DFT results

YbPdAl (Pnma, no. 62) by r²SCAN -> resistivity × MFP, worst axis 43.4 ×10⁻¹⁶ Ω m²
Hf5Zn (P4/mmm) by r²SCAN -> resistivity × MFP, worst axis 20.0 ×10⁻¹⁶ Ω m²
Ca4RhSb (C2/c, no. 15) by r²SCAN -> resistivity × MFP, worst axis 86.9 ×10⁻¹⁶ Ω m², transport spin polarisation 22 %
Ca2AgAu3Ge4 (P-4m2, no. 115) by r²SCAN -> resistivity × MFP, worst axis 19.4 ×10⁻¹⁶ Ω m²
SrAu2InGa (I-4m2, no. 119) by r²SCAN -> resistivity × MFP, worst axis 18.0 ×10⁻¹⁶ Ω m²
Sr2Ir3 (Cmce, no. 64) by r²SCAN -> resistivity × MFP, worst axis 309 ×10⁻¹⁶ Ω m²
Ti4IrPd (P4/mmm, no. 123) by r²SCAN -> resistivity × MFP, worst axis 28.1 ×10⁻¹⁶ Ω m²
ScHf2B6 (P6/mmm, no. 191) by r²SCAN -> resistivity × MFP, worst axis 16.4 ×10⁻¹⁶ Ω m²
ZrRuRhZn (Pmmm) by r²SCAN -> resistivity × MFP, worst axis 16.3 ×10⁻¹⁶ Ω m²
Mn2WGe (I4/mmm) by r²SCAN -> resistivity × MFP, worst axis 18.7 ×10⁻¹⁶ Ω m²
Y3Au4Si2 (C2/m, no. 12) by r²SCAN -> resistivity × MFP, worst axis 38.0 ×10⁻¹⁶ Ω m²
Sc3Fe2Co7 (R-3m, no. 166) by r²SCAN -> resistivity × MFP, worst axis 17.4 ×10⁻¹⁶ Ω m², transport spin polarisation 47 %